Calculated properties

## AlCl₄ (space group C2/m, #12)
r²SCAN+rVV10 results
formation energy from the elements: -1.49 eV/atom

## D024 HfPt<sub>3</sub>
r2SCAN results
formation energy from the elements: -1.15 eV/atom
experimental value: formation enthalpy = -513 kJ/mol, or -1.33 eV/atom (298 K)

## (NH<sub>4</sub>)<sub>2</sub>Co(H<sub>2</sub>P<sub>2</sub>O<sub>7</sub>)<sub>2</sub>·2H<sub>2</sub>O (space group P-1)
r²SCAN+U+rVV10 results
formation energy from the elements: -1.49 eV/atom

## ScTi<sub>5</sub>Zn<sub>6</sub> (space group C2/m)
r2SCAN results
formation energy from the elements: -0.25 eV/atom

## Ti<sub>4</sub>VBi<sub>2</sub> (space group I4/mcm)
r2SCAN results
formation energy from the elements: -0.22 eV/atom

## Mg<sub>2</sub>H<sub>3</sub>F (space group Cmcm)
r2SCAN results
formation energy from the elements: -1.14 eV/atom

## Pm<sub>2</sub>TbYN<sub>4</sub> (space group P2/m)
r2SCAN results
formation energy from the elements: -1.80 eV/atom

## K<sub>3</sub>LiMg<sub>2</sub>Cl<sub>8</sub> (space group P-3m1)
r²SCAN+rVV10 results
formation energy from the elements: -2.19 eV/atom

## ZrMnNi<sub>6</sub> (space group P4/mmm)
r2SCAN results
formation energy from the elements: -0.28 eV/atom

## YZn<sub>4</sub>Si<sub>2</sub> (space group Cmmm)
r2SCAN results
formation energy from the elements: -0.26 eV/atom

## RbBi<sub>3</sub>O<sub>4</sub>I<sub>2</sub> (space group Amm2)
r2SCAN results
formation energy from the elements: -1.30 eV/atom

## HfPtCuIn (space group F-43m)
r2SCAN results
formation energy from the elements: -0.62 eV/atom

## NaPtBr<sub>5</sub> (space group C2/c)
r²SCAN+rVV10 results
formation energy from the elements: -0.70 eV/atom

## C<sub>7</sub>H<sub>15</sub>N<sub>3</sub>O<sub>6</sub> (space group P1)
r²SCAN+rVV10 results
formation energy from the elements: -0.58 eV/atom

## Sc<sub>4</sub>PS<sub>3</sub> (space group I4/mmm)
r2SCAN results
formation energy from the elements: -2.05 eV/atom

## Mn2Am3Sb3O14 (space group R-3m)
r²SCAN+U results
formation energy from the elements: -2.42 eV/atom

## RbK₂Br₃ (space group Immm, #71)
r²SCAN+rVV10 results
formation energy from the elements: -1.98 eV/atom

## Tm<sub>2</sub>Ni<sub>2</sub>Al (space group Immm)
r2SCAN results
formation energy from the elements: -0.60 eV/atom

## La<sub>2</sub>Ir<sub>4</sub>ZnP<sub>3</sub> (space group P-4m2)
r2SCAN results
formation energy from the elements: -1.00 eV/atom

## MgZr<sub>2</sub>Au (space group P4mm)
r2SCAN results
formation energy from the elements: -0.34 eV/atom

## Mg<sub>6</sub>AuZn (space group I4/mmm)
r2SCAN results
formation energy from the elements: -0.17 eV/atom

## C<sub>7</sub>H<sub>5</sub>BrN<sub>2</sub> (space group P2<sub>1</sub>/c)
r²SCAN+rVV10 results
formation energy from the elements: 0.02 eV/atom

## La<sub>3</sub>NiIn<sub>11</sub> (space group P4/mmm)
r2SCAN results
formation energy from the elements: -0.51 eV/atom

## Cr4O2SeS (space group Pm)
r2SCAN results
formation energy from the elements: -1.26 eV/atom

## Y<sub>5</sub>CoTe<sub>2</sub> (space group Pnma)
r²SCAN+rVV10 results
formation energy from the elements: -0.83 eV/atom

## LuNiP (space group P63/mmc)
r2SCAN results
formation energy from the elements: -1.29 eV/atom

## SmNiAs (space group P-6m2)
r2SCAN results
formation energy from the elements: -1.16 eV/atom

## NaAsI<sub>3</sub> (space group C2/m)
r²SCAN+rVV10 results
formation energy from the elements: -0.64 eV/atom

## Rb<sub>2</sub>CmNb<sub>2</sub>O<sub>7</sub> (space group Cmcm)
r2SCAN results
formation energy from the elements: -2.83 eV/atom

## Sc<sub>6</sub>PdAs<sub>2</sub>Se<sub>3</sub> (space group C2/m)
r2SCAN results
formation energy from the elements: -1.57 eV/atom

## Li2UF6 (space group P-31m)
r²SCAN+U results
formation energy from the elements: -3.64 eV/atom

## TlLa<sub>2</sub>AgS<sub>4</sub> (space group Cmcm)
r²SCAN+rVV10 results
formation energy from the elements: -1.67 eV/atom